Computed values

ordered Zr0.5Ti0.5C [Pmmn] | r2SCAN+SOC | DOS within ~0.2 eV of E_F 0.132 states/eV per atom